AlIr$_{2}$Ta$_{2}$Sb [Fdd2], neutral missing Al atom (V$_{\mathrm{Al}}$), 24-atom cell, chemical potentials of the pure elements; TPSS (remark: doubtful: it includes the strain energy of another functional's geometry); formation energy: 4.98 eV
cubic CaSiO$_{3}$ perovskite; CAM-B3LYP; computed largest energy gap near the Fermi level: 9.230 eV; computed energy of the lowest unoccupied state relative to the highest occupied state: 9.230 eV
ordered Zr$_{0.5}$Ti$_{0.5}$Pd, (110)-oriented film, thickness t ≈ 13 Å (ordered-cell indices), Ni substitution at the outermost Pd sites; vdW-DF-cx; density of states within about 0.2 eV of the Fermi energy: 0.988 states/eV per atom
IrNb$_{8}$ [I4/mmm]; MACE-MPA-0 (machine-learned potential); formation energy: -0.17 eV per atom
wolframite TaInO$_{4}$, H dopant on an O site (H$_{\mathrm{O}}$) (next to 1 In and 2 Ta), doped with 3.12% hydrogen; DD-RSH-CAM; computed largest energy gap near the Fermi level: 4.733 eV; computed energy of the lowest unoccupied state relative to the highest occupied state: 1.541 eV; total magnetic moment per cell: 1 μB; maximum atom-resolved spin moment: 0.147 μB
ordered Ta$_{0.5}$Nb$_{0.5}$As [Imm2], neutral missing Nb atom (V$_{\mathrm{Nb}}$), biaxial ε$_{∥}$ = -2.4% on (001) ≡ {001}_tet, 36 atoms/cell; GGA-PBEsol (remark: doubtful); total magnetic moment per cell: 0.189 μB; maximum atom-resolved spin moment: 0.012 μB
ordered WSe$_{0.5}$Te$_{1.5}$ [P2$_{1}$/m], 2D slab, thickness of 2 layers; HSE06 hybrid DFT; ionization potential (IP): 4.83 eV
Heusler Co$_{2}$FeGe [Fm$\bar{3}$m], Mg dopant on a Co site (Mg$_{\mathrm{Co}}$), 1 out of 16; GGA-PBEsol; density of states within about 0.4 eV of the Fermi energy: 1.028 states/eV per atom; total magnetic moment per cell: 41.72 μB; maximum atom-resolved spin moment: 2.815 μB